{"compound": "CsCl-type zirconium cobalt", "method": "TPSS", "remark": "not the ground state", "DOS near E_F (about ±0.2 eV) [states/eV per atom]": 0.682, "average Fermi velocity [10⁵ m/s]": 4.773, "spin polarization ratio near the Fermi energy [%]": 61.13, "highest spin magnetic moment among all atomic sites [μB]": 1.255}